First-principles data

rev-vdW-DF2 predicts that the band of the Si-O stretch of O bonded to Ga and Si (one mode per cell) at the reacting site before the step O-SiH2(NEt2)* + H2O → O-SiH2(OH)* + HNEt2 (earlier: SiH2(NEt2)2 binds at O-H and loses NEt2 as HNEt2) on InGaZnO4 (amorphous, surface OH: 6.9 nm⁻²) (1.2 nm² supercell) (remark: not checked against measurements; one small patch, and a learned potential made the glass) has an infrared band strength per cell for out-of-plane polarisation of 17 km/mol.

r2SCAN+rVV10 predicts that the band of the O-H stretch of OH bonded to Si (one mode per cell) at the reacting site after the step O-H* + (O)2Hf(C5H5)(NMe2)* → (O)3Hf(C5H5)* + HNMe2 (earlier: HfCp(NMe2)3 binds at O-H and loses NMe2 as HNMe2, then the grafted group loses NMe2 as HNMe2 to another O-H) on SiO2 (amorphous, surface OH: 4.1 nm⁻²) (1.5 nm² supercell) (remark: one small patch, and a learned potential made the glass; the product may have lower forms) has an average length of the bonds undergoing the stretching vibration of 0.961 angstrom and a longitudinal Cartesian force constant between the bonded atoms of 49.8 eV/Å².